First-principles data

Within r²SCAN-D4//PBE0-D3(BJ), the gas-phase reaction MoO2Cl2 + NH3 → MoO2Cl(NH2) + HCl (remark: not checked against measurements; the barrier from the reactants' complex may be much higher) is found to have a one-step barrier height in enthalpy at 298 K with respect to the free reactants of 59.6 kJ mol⁻¹.
the gas-phase reaction Al(CH3CH(CH3)O)(CH3)2 + Si(CH3)(OSiH3)3 → Al(CH3)3 + Si(OSiH3)3(OCH(CH3)2) (second reactant: a molecular model of a methyl; surface modeled: a low-k organosilicate) was studied in r²SCAN-D4//ωB97X-D3(BJ) (remark: not checked against measurements; another of the model's groups binds in the highest saddle, which may lie too low), where its enthalpy barrier at 298 K with respect to the free reactants on the singlet potential energy surface equals 44.7 kJ mol⁻¹.
Within r²SCAN-D4//ωB97X-D3(BJ), the gas-phase protolysis MoOF4 + HN(CH3)2 → MoO(N(CH3)2)F3 + HF (remark: the same calculation in ωB97M-V missed its lab check on activation energies) is found to have an enthalpy barrier at 298 K with respect to the free reactants on the singlet potential energy surface of 17.7 kJ mol⁻¹.
Within PBE0-D3(BJ)//ωB97X-D3(BJ), the gas-phase reaction MoH2Cp2 + C6H5OH → MoH(OC6H5)Cp2 + H2 (second reactant: a molecular model of a phenolic hydroxyl; surface modeled: an oxidised carbon mask, or a resist) (remark: not checked against measurements) is found to have an enthalpy barrier at 298 K with respect to the free reactants on the singlet potential energy surface of 166.4 kJ mol⁻¹.
the gas-phase reaction Si(NEt2)(OMe)3 → SiH(OMe)3 + EtN=CHMe was studied in ωB97M(2)//PBE0-D3(BJ) (remark: not checked against measurements), where its one-step activation enthalpy at 298 K equals 303.5 kJ mol⁻¹.
the gas-phase protolysis Pt(MeCp)(CH3)3 + HN(CH3)2 → Pt(N(CH3)2)(MeCp)(CH3)2 + CH4 was studied in ωB97M-V//ωB97X-D3(BJ) (remark: this method missed its lab check on activation energies), where its enthalpy barrier at 298 K with respect to the free reactants on the singlet potential energy surface equals 187.3 kJ mol⁻¹.
the homogeneous gas-phase protolytic reaction between ZnCl2 and HI producing ZnClI and HCl was studied in PW6B95-D3(BJ)//ωB97X-D3(BJ) (remark: the same calculation in ωB97M-V missed its lab check on activation energies), where its enthalpy barrier at 298 K with respect to the free reactants on the singlet potential energy surface equals -4.5 kJ mol⁻¹.
the gas-phase reaction Ir(acac)3 + H2 → IrH(acac)2 + Hacac (acac: acetylacetonato) was studied in r²SCAN-D4//PBE0-D3(BJ) (remark: not checked against measurements; oxidative addition wasn't searched), where its one-step barrier height in enthalpy at 298 K with respect to the free reactants equals 173.0 kJ mol⁻¹.
Within PBE0-D3(BJ)//ωB97X-D3(BJ), the gas-phase abstraction Ir(MeCp)(chd) + OH → Ir(cyclo[C(CH2)CHCHCHCH])(chd) + H2O (chd: 1,3-cyclohexadiene) (remark: the same calculation in ωB97M-V missed its lab check on activation energies) is found to have a doublet TS enthalpy relative to isolated reactants (T = 298 K) of -19.4 kJ mol⁻¹.
Within CCSD(T)//ωB97X-D3(BJ), the gas-phase abstraction MoO2F2 + SiH3 → MoO2F + SiH3F (remark: the same calculation in ωB97M-V missed its lab check on activation energies; a far lower saddle may exist; its basis overbinds saddles with such heavy atoms, so the barrier is probably too low) is found to have a doublet TS enthalpy relative to isolated reactants (T = 298 K) of -9.0 kJ mol⁻¹.
the SiCl(CH3)3 + SiH3N(CH3)2 → SiCl(CH3)2(N(CH3)2) + SiH3CH3 ligand-transfer reaction in the gas phase was studied in PW6B95-D3(BJ)//ωB97X-D3(BJ) (remark: not checked against measurements), where its enthalpy barrier at 298 K with respect to the free reactants on the singlet potential energy surface equals 166.3 kJ mol⁻¹.
the gas-phase formation of MoH(O)2Br and SiBr(CH3)3 from MoO2Br2 and SiH(CH3)3 via ligand exchange was studied in PW6B95-D3(BJ)//ωB97X-D3(BJ) (remark: not checked against measurements), where its enthalpy barrier at 298 K with respect to the free reactants on the singlet potential energy surface equals 74.1 kJ mol⁻¹.